diamond cubic Si (space group Fd-3m), interstitial Mo, charge +1, spin 1/2, about C3v symmetry, nucleus: Si with 4 Si at 2.34 to 2.46 Å and 1 Mo at 2.44 Å, 2.44 Å from the atom with the most spin, mean of 3 alike by r2SCAN on HSE06 geometries (remark: sensitive to the k-mesh; the isotropic part lacks core polarization) -> Fermi-contact hyperfine coupling a for silicon-29 4.59 MHz, anisotropic part b of the silicon-29 hyperfine interaction (where A∥ = a + 2b) -1.46 MHz